First-principles data

Calculations on a neutral Cd interstitial in Cs2KCdF6 [C2/m] (30-atom cell) with HSE (remark: doubtful: a missing or small moment may come from starting with too little spin, or none) yield a D(E) averaged from about 0.4 eV below to about 0.4 eV above EF of 0.348 states/eV per atom.
Calculations on a neutral S vacancy in La2Nb2O5S2 [I4/mmm] (33-atom cell) with r²SCAN+SOC yield a D(E) averaged from about 0.4 eV below to about 0.4 eV above EF of 0.339 states/eV per atom.
With GGA-PBEsol, we obtain for Sn_Ru in AlN2RuTi4 [No. 187] (substituted fraction x = 1/4) a D(E) averaged from about 0.4 eV below to about 0.4 eV above EF of 0.534 states/eV per atom.
With GGA-PBEsol, we obtain for a neutral Mo-on-Zr antisite in Zr2MoGe6 [C222] (36-atom cell) a D(E) averaged from about 0.4 eV below to about 0.4 eV above EF of 0.350 states/eV per atom.
With rSCAN, we obtain for V_Al^0 (2-fold site) in Al9Ni2Sr [No. 191] (supercell size: 24 atoms) a D(E) averaged from about 0.4 eV below to about 0.4 eV above EF of 0.243 states/eV per atom.
With r²SCAN+rVV10, we obtain for Sn_Al in ordered TiCo2Ga0.5Al0.5 [No. 123] (substituted fraction x = 1/4) a D(E) averaged from about 0.4 eV below to about 0.4 eV above EF of 0.351 states/eV per atom, a spin polarization near EF of 71.37 %, a net spin magnetization integrated over the cell of 9.019 μ_B and a highest spin magnetic moment among all atomic sites of 0.976 μ_B.
With mTASK, we obtain for AsPd14Zn [No. 38] a D(E) averaged from about 0.4 eV below to about 0.4 eV above EF of 0.965 states/eV per atom.
Calculations on Al4MnPt2 [No. 166] with r²SCAN yield a D(E) averaged from about 0.4 eV below to about 0.4 eV above EF of 0.320 states/eV per atom, a spin polarization near EF of 2.55 % and a highest spin magnetic moment among all atomic sites of 3.662 μ_B.
Calculations on Se substituting for Te (site 2 of 3) in Sc5Te8 [C2/m] (1 in 16) with GGA-PBEsol yield a D(E) averaged from about 0.4 eV below to about 0.4 eV above EF of 0.273 states/eV per atom.
Calculations on Sr_Au^0 in AuSr2 [No. 140] (supercell size: 24 atoms) with HSE12s yield a D(E) averaged from about 0.4 eV below to about 0.4 eV above EF of 0.723 states/eV per atom.
Calculations on V_Ti^0 (site 1 of 6) in C3Cr2N5Ti6 [No. 1] (supercell size: 32 atoms) with r²SCAN yield a D(E) averaged from about 0.4 eV below to about 0.4 eV above EF of 0.225 states/eV per atom, a spin polarization near EF of 14.36 %, a net spin magnetization integrated over the cell of 10.26 μ_B and a highest spin magnetic moment among all atomic sites of 2.339 μ_B.
Calculations on Al11Cu [No. 12] with GGA-PBEsol yield a D(E) averaged from about 0.4 eV below to about 0.4 eV above EF of 0.390 states/eV per atom.
With TPSS, we obtain for Au2Nb3V [No. 38] a D(E) averaged from about 0.4 eV below to about 0.4 eV above EF of 0.744 states/eV per atom.
Calculations on V_C^0 (site 1 of 3) in ordered Ta0.2Nb0.8C [No. 166] (supercell size: 40 atoms) with r²SCAN yield a D(E) averaged from about 0.4 eV below to about 0.4 eV above EF of 0.362 states/eV per atom.
Calculations on NbCr2Se6 [C2/m] with DFT-LDA yield a D(E) averaged from about 0.4 eV below to about 0.4 eV above EF of 0.507 states/eV per atom, a spin polarization near EF of 42.45 % and a highest spin magnetic moment among all atomic sites of 2.750 μ_B.
With MGGAC, we obtain for V_Ti^0 in CrN4Ti2Zr [No. 139] (supercell size: 32 atoms) a D(E) averaged from about 0.4 eV below to about 0.4 eV above EF of 0.366 states/eV per atom, a spin polarization near EF of 10.66 %, a net spin magnetization integrated over the cell of 10.64 μ_B and a highest spin magnetic moment among all atomic sites of 2.708 μ_B.